Crystal; Case; Method; Remark; Maximum protrusion of film oxygen beyond the film's outermost cations [angstrom]
short-circuited TiN(111)/Pca2_1-HfO2(001)/TiN(111) heterostructure with each electrode terminated by its Ti plane; 8 cation planes thick, rock-salt TiN strained to fit the film, abrupt single-domain model, polarization counted from cubic fluorite, with 1/2 F added for each outermost cation at its top interface, polarized toward the top interface, at the interface that the polarization points toward; r2SCAN+rVV10; not checked against measurements; 1.42